| Crystal | Symmetry | Functional | Result | experimental value |
|---|---|---|---|---|
| Na2Ni3O5 | P-1 | r2SCAN+U | mass density 5.24 g/cm³; energy above the convex hull of competing phases 11 meV/atom | - |
| Ag4HgGe2S7 | Cc, No. 9 | r2SCAN+rVV10 | mass density 5.35 g/cm³; energy above the convex hull of competing phases 4 meV/atom; cohesive energy 3.35 eV atom⁻¹ | density = 5.321 g/cm³ (monoclinic, calculated from X-ray cell) |
| Mg16Sn15AsO48 | R3 | r2SCANh | mass density 5.61 g/cm³; energy above the convex hull of competing phases 38 meV/atom | - |
| β-Ag2Te | P21/c | r2SCAN+rVV10 | mass density 8.45 g/cm³; energy above the convex hull of competing phases -46 meV/atom; cohesive energy 3.03 eV atom⁻¹; density of states at the Fermi level 0.01 per eV per atom | density = 8.405 g/cm³ (III, hessite, monoclinic, 298 K, natural mineral), cohesive energy = 2.82 eV per atom (heats of formation) |